Computed values

Compound; Symmetry; Case; Theory; Remark; Result
WMoTe4; Pmc21; -; HSE06; -; "computed direct band gap 1.26 eV; computed E_gap with SO coupling 0.98 eV"
SrMg2Pt2; I4/mmm; -; r²SCAN; -; formation enthalpy -0.85 eV/atom
NdBO3; Pnma; -; HSE06; 4f levels left out; computed direct band gap 6.39 eV
Ti3Al7; C2/m; -; r²SCAN; -; formation enthalpy -0.45 eV/atom
Rb4Tl2PbHg8CdS16; F222; -; r²SCAN; -; bulk modulus B 19 GPa
SrZn2P2; P-3m1; -; LAK; -; formation enthalpy -0.85 eV/atom
MgZr12HgC6Te4; P-6; -; a learned potential, on a structure that the potential relaxed and DFT didn't; -; "equilibrium volume V_0 from ML force field relaxation only (no DFT relaxation) 17.78 Å3/atom; MLIP formation energy (MLIP-relaxed structure, no DFT relaxation) -0.933 eV/atom; machine-learned force field energy above the hull of competing phases (MLFF-optimised geometry, not optimised by DFT) 30 meV per atom"
HoPdSb; F-43m; V_{Pd} defect; the study of a defect (r2SCAN, against HSE06's band edges); -; defect formation energy for a midgap Fermi level, minimized over the allowed atomic chemical potentials 0.35 eV